Simulation summary

DFT-HSE06 run on MgTaRh2 (space group I4/mmm), neutral Rh vacancy, 32-atom cell finished: density of states N(E) averaged over approximately E_F ± 0.4 eV = 0.279 states/eV per atom
r²SCAN+SOC run on ZrTa₃V₈ (space group P3m1, trigonal), neutral vanadium vacancy (site 3 of 4), 36-atom cell finished: density of states N(E) averaged over approximately E_F ± 0.4 eV = 1.105 states/eV per atom
DFT-PBEsol run on Y₃Mn₂Ge₇ (space group P2/m, monoclinic) finished: density of states N(E) averaged over approximately E_F ± 0.4 eV = 0.582 states/eV per atom
r²SCAN+D3(BJ) run on Hf₂TaS₂Se₄ (space group P3m1, trigonal), neutral Ta antisite on the Hf site (next to 3 S and 3 Se), 36-atom cell finished: density of states N(E) averaged over approximately E_F ± 0.4 eV = 0.339 states/eV per atom
DFT-HSE06 run on Ta2Nb3VN6 (space group P-6m2) finished: density of states N(E) averaged over approximately E_F ± 0.4 eV = 0.170 states/eV per atom
SOGGA run on Y₆Ir₃Co₂NiZn₃ (space group Imm2, orthorhombic) finished: density of states N(E) averaged over approximately E_F ± 0.4 eV = 0.698 states/eV per atom
rVV10 run on Nb₂Pt₃S₆Se₄ (space group P3m1, trigonal), neutral S vacancy (site 1 of 6), 45-atom cell finished: density of states N(E) averaged over approximately E_F ± 0.4 eV = 0.305 states/eV per atom
DFT-r2SCAN run on Ru2Ni3Cu2 (space group R3m) finished: density of states N(E) averaged over approximately E_F ± 0.4 eV = 1.006 states/eV per atom, DOS spin polarization near E_F = -36.38 %, largest single-site spin moment (m_max) = 0.732 Bohr magnetons
rev-vdW-DF2 run on USSe (space group Pnma, orthorhombic) finished: density of states N(E) averaged over approximately E_F ± 0.4 eV = 1.855 states/eV per atom, DOS spin polarization near E_F = 91.87 %, largest single-site spin moment (m_max) = 1.997 Bohr magnetons
BEEF-vdW run on Ti2InGa (space group P4/mmm), neutral In vacancy, 32-atom cell finished: density of states N(E) averaged over approximately E_F ± 0.4 eV = 0.857 states/eV per atom
vdW-DF-C09 run on Ca₆Ir₆AlGa₂ (space group Immm, orthorhombic) finished: density of states N(E) averaged over approximately E_F ± 0.4 eV = 0.489 states/eV per atom
DFT-HSE06 run on AuCu I finished: density of states N(E) averaged over approximately E_F ± 0.4 eV = 0.211 states/eV per atom
r²SCAN+rVV10 run on Fe₃PtPdNi₇ (space group Pmm2, orthorhombic), neutral Pd antisite on the Fe site (next to 10 Ni and 2 Pt), 48-atom cell finished: density of states N(E) averaged over approximately E_F ± 0.4 eV = 0.635 states/eV per atom, DOS spin polarization near E_F = -56.20 %, total spin magnetic moment of the cell = 59.27 Bohr magnetons, largest single-site spin moment (m_max) = 3.345 Bohr magnetons
DFT-PBEsol run on ZrMnRh₂ (space group Fm3̄m, cubic) finished: density of states N(E) averaged over approximately E_F ± 0.4 eV = 0.475 states/eV per atom, DOS spin polarization near E_F = -23.35 %, largest single-site spin moment (m_max) = 3.899 Bohr magnetons
rev-vdW-DF2 run on HfZr2Ti3N6 (space group P2/m), C substituting for N (next to 4 Ti and 2 Zr), 1 in 12 finished: density of states N(E) averaged over approximately E_F ± 0.4 eV = 0.400 states/eV per atom
DFT (LDA) run on UOs₂ (space group P6₃/mmc, hexagonal), La-for-U substitution, 25% La finished: density of states N(E) averaged over approximately E_F ± 0.4 eV = 1.645 states/eV per atom, total spin magnetic moment of the cell = 0.000 Bohr magnetons, largest single-site spin moment (m_max) = 0.000 Bohr magnetons
DFT-PBEsol run on La₂CoNiO₆ (space group R3̄, rhombohedral), Mn-for-Ni substitution, 1 in 4 (remark: doubtful: the moment doesn't fit the electron count, so bands are partly filled on this k-mesh) finished: density of states N(E) averaged over approximately E_F ± 0.4 eV = 0.528 states/eV per atom, DOS spin polarization near E_F = -36.83 %, total spin magnetic moment of the cell = 10.13 Bohr magnetons, largest single-site spin moment (m_max) = 2.595 Bohr magnetons
vdW-DF-C09 run on ScIr6Si4 (space group P-6m2), Bi substituting for Si (6-fold site), 1 in 12 finished: density of states N(E) averaged over approximately E_F ± 0.4 eV = 0.376 states/eV per atom
DFT-PBEsol run on TlSe-type InGaSe2 (space group I4/mcm) finished: density of states N(E) averaged over approximately E_F ± 0.4 eV = 0.126 states/eV per atom
DFT-r2SCAN run on Y₃Fe₄B₄C₃ (space group I4/mmm, tetragonal), F-for-B substitution (site 1 of 2), 25% F finished: density of states N(E) averaged over approximately E_F ± 0.4 eV = 0.470 states/eV per atom, DOS spin polarization near E_F = -38.90 %, total spin magnetic moment of the cell = 10.04 Bohr magnetons, largest single-site spin moment (m_max) = 2.846 Bohr magnetons
HISS run on Pd₃SbO₈ (space group R3̄m, rhombohedral) finished: density of states N(E) averaged over approximately E_F ± 0.4 eV = 0.273 states/eV per atom
DFT-PBEsol run on rhodplumsite (Rh₃Pb₂S₂), In-for-Pb substitution (6-fold site), 1 in 8 (remark: doubtful: the average over energy may be far from the value at the Fermi level itself, and can even change the other way) finished: density of states N(E) averaged over approximately E_F ± 0.4 eV = 0.458 states/eV per atom
DFT-HSE06 run on Sr₂PdSn₃ (space group Fmmm, orthorhombic), Eu-for-Sr substitution (next to 2 Pd and 10 Sn), 25% Eu finished: density of states N(E) averaged over approximately E_F ± 0.4 eV = 0.374 states/eV per atom, DOS spin polarization near E_F = -0.32 %, total spin magnetic moment of the cell = 7.123 Bohr magnetons, largest single-site spin moment (m_max) = 7.016 Bohr magnetons
DFT-PBEsol run on CuCoNiS₄ (space group Imma, orthorhombic) finished: density of states N(E) averaged over approximately E_F ± 0.4 eV = 0.449 states/eV per atom